DFT results

Al1 B2 Ga3 N6 (space group Cm, monoclinic) by DFT (LDA) => me* 0.38 m₀
Al1 Ga3 N5 P1 Sc2 (space group P3, trigonal), +1.5% isotropic strain within the (11-20) plane by DFT (LDA) => me* 0.87 m₀
Br4 Cs6 O1 (space group R-3c, rhombohedral), -2.25% isotropic strain within the (10-10) plane by SCAN => me* 0.38 m₀
Mg1 O3 Zn2 (space group Cmc21, orthorhombic), -1.5% isotropic strain within the (001) plane by DFT (LDA) => me* 0.24 m₀
Ge4SSe3 (space group Pm), -0.5% uniaxial strain along [001] by DFT (LDA) => me* 0.22 m₀
YScGaN3 (space group P3m1), on the lattice of YScInN3 by DFT (LDA) => me* 0.40 m₀
Al2 O6 Sr1 Zr1 (space group P4/mmm, tetragonal) by DFT-PBEsol => me* 0.59 m₀
Hf3ZrSe8, sheet by DFT-PBE => me* 0.33 m₀